First-principles data

r²SCAN run on indium gallium oxide (amorphous, 2 In per 1 Ga), O atom (bonded to 3 In; 2.71 Å from the defect) at interstitial H (charge -1; as H on metal; nearest metals In at 1.9 Å, In at 2.0 Å, In at 2.4 Å, Ga at 2.7 Å and Ga at 3.2 Å) (remark: such values missed their lab check; a learned potential made the glass; usually not the lowest form at this charge) finished: quadrupole coupling C_Q of ¹⁷O = 2.20 MHz, field-gradient asymmetry η = 0.59
rev-vdW-DF2 run on OH-terminated amorphous SiO₂ (4.1 OH nm⁻²), band of the umbrella of CH3 bonded to C (one mode per cell) at the reacting site after the step O-H* + Si(nPr)(OMe)3 → O-Si(nPr)(OMe)2* + MeOH, A_cell = 1.5 nm² (remark: not checked against measurements; one small patch, and a learned potential made the glass; the product may have lower forms) finished: infrared intensity (per cell, field normal to the surface) = 0.8 km/mol
rev-vdW-DF2 run on bare Mo(110), ordered monolayer of the carboxylic acid C3H6O2 (R-COOH → RCOO* + ½ H2, R = ethyl), 3.58 molecules per nm², 1 per cell (remark: a carboxylate has bent over, and binds through its carbon too) finished: mean number of bonds to the surface = 6 per molecule, mean bond length from the molecule's O to the surface's Mo = 2.17 Å, mean bond length from the molecule's C to the surface's Mo = 2.41 Å
rev-vdW-DF2 run on BNB on Ru(0001) (remark: this method missed its lab check) finished: formation energy (against BH3(g), NH3(g) and H2(g)) = -3.01 eV
r²SCAN run on reduced-density amorphous InGaZnO₄ (ρ = 5.24 g cm⁻³), O atom (neighbours Zn at 1.97 Å (which has 4 O), Zn at 2.05 Å (4 O), In at 2.09 Å (5 O), Zn at 2.13 Å (4 O); 3.0 Å from the defect) at an O vacancy holding two H (charge 0; as two H on metals; the missing O was bonded to 1 In, 1 Ga and 1 Zn; nearest metals Ga at 1.7 Å, Zn at 1.8 Å, In at 2.7 Å, Zn at 2.8 Å and In at 3.5 Å) (remark: such values missed their lab check; a learned potential made the glass; the sign means little, as η is near 1) finished: quadrupole coupling C_Q of ¹⁷O = 3.59 MHz, field-gradient asymmetry η = 0.89
ωB97M-V//ωB97X-D3(BJ) run on gaseous HfCl4, name: hafnium tetrachloride finished: Cl 3p share of the orbital emptied by vertical ionization = 100 %, root-mean-square radius of the orbital emptied by vertical ionization = 2.4 Å
r²SCAN+rVV10 run on Si(100)-(2×1) with one OH and one H on each dimer, all OH on the same side of the dimer row, after replacing 0.8 OH per nm² by Cl, A = 1.18 nm² per surface cell (remark: from a provisional projection) finished: mean ICOHP of the intact back bonds to Si before the modification (surface Si bonded to 1 Cl of the added atoms) = -5.41 eV, mean ICOHP of the intact back bonds to Si after the modification (surface Si bonded to 1 Cl of the added atoms) = -5.35 eV
rev-vdW-DF2 on r²SCAN+rVV10 geometries run on one Sn atom on a perfect, vacancy-free 1H-WSe₂ ML sheet (freestanding) (remark: not checked against measurements; assumes that the spin changes freely) finished: barrier to pass through the sheet from where it lands = 4.92 eV
r²SCAN+rVV10 run on tetragonal (P42/nmc) Hf0.5Zr0.5O2 with Si on 3.12% of the cation sites, stress-free, one quasi-random Zr16Hf15SiO64 cell (remark: not checked against measurements) finished: mean optical permittivity = 4.89
r²SCAN run on Cl substituting for Co at the coincidence interface of Si-terminated CoSi2(111) with Ta-terminated WC-type TaN(0001), one solute atom per 0.86 nm², matched at 7:12 surface cells, rotated by 10.9°, TaN strained by -2.2% and -2.2% (remark: this method missed its lab check; an idealized interface, with no sites tried inside the TaN; the conductor would break within itself first) finished: Rice-Wang change in the work of separation per solute atom (negative if embrittling) (solute on the CoSi2 fracture surface) = -3.64 eV, change in the work of separation per area (solute on the CoSi2 fracture surface) = -0.68 J/m²
r²SCAN run on gallium zinc oxide (amorphous, 5 Ga per 1 Zn), O atom (bonded to 3 Ga; to 4 Ga without the defect; 2.88 Å from the defect) at an O vacancy holding one H (charge -1; as H on metal; the missing O was bonded to 2 Ga and 2 Zn; nearest metals Ga at 1.4 Å, Ga at 1.7 Å, Ga at 2.1 Å, Ga at 3.0 Å and Ga at 3.6 Å) (remark: not checked against measurements; a learned potential made the glass; metals trap two of the electrons, and in HSE06 such forms are almost never as stable as charge +1; without the cell's charged background, about 0.2 eV higher per unit of positive charge; with the core hole its sign may differ) finished: initial-state O 1s binding-energy shift (relative to its element's mean in the defect-free film) = -0.29 eV, initial-state O 1s binding-energy shift (relative to the same atom without the defect) = -0.11 eV
rev-vdW-DF2 on r²SCAN+rVV10 geometries run on phosphosilicate glass (PSG) with P:Si = 1:8 (Si₃₂P₄O₇₄ model), one HCl molecule, most stable location in one simulation box, center-to-nearest-atom distance in undisturbed glass: 2.96 Å, shortest contact: H···O 1.76 Å (remark: not checked against measurements; the glass is a bond-switching model; for the intact gas, which may also react with the glass) finished: solution energy (from the free gas, negative if bound) = -0.46 eV
PBEsol ΔSCF on r²SCAN geometries run on amorphous Al₂O₃ layer between (110)-oriented tungsten electrodes with an additional 6.2 oxygen atoms per square nanometre, O atom (bonded to 3 Al at 1.75 to 1.83 Å; 3.3 Å into the amorphous Al2O3 from the electrode's outer plane) in a stack (remark: atoms' shifts narrowly missed their lab check; one small model of the interface; the stack has a lower, rebuilt form; the oxide's binding energies are probably too high) finished: core-level O 1s binding energy (from the Fermi level, calibrated to one measured line) = 532.09 eV
PBEsol ΔSCF on r²SCAN+rVV10 geometries run on CoSi₂(111) without adsorbates, its outer trilayer consisting of one Co plane between two Si planes, Co atom (in C2CoNO3; bonded to N and 2 C, and to Si and Co of the surface) of reacted Co(CO)3(NO) (split into C2CoNO3 (on Co and Si) and CO (on Co)), coverage = 0.91/nm2 (remark: not checked against measurements; other products may be lower; less sure for a transition metal in a compound) finished: core-level Co 2p3/2 binding-energy shift (relative to Co bonded to N and 3 C in gaseous Co(CO)3(NO), after adding the adsorbate-free surface's work function) = -2.55 eV
ωB97M-V//ωB97X-D3(BJ) run on gas-phase dissociation TaCl3(NEtMe) → TaCl3 + NEtMe (remark: not checked against measurements; a ground state's spin is unsure; spin-contaminated) finished: bond dissociation energy at 0 K = 3.73 eV
optB86b-vdW run on a parallel bilayer of MoSe2 on WSe2 in AbA AbA stacking, sites lettered from the bottom, anions in capitals, strained to a common lattice (remark: not checked against measurements; sensitive to the choice of valence shells) finished: energy relative to AbA BcB stacking = 73.32 meV per unit cell, interlayer spacing between the facing atomic planes = 3.797 Å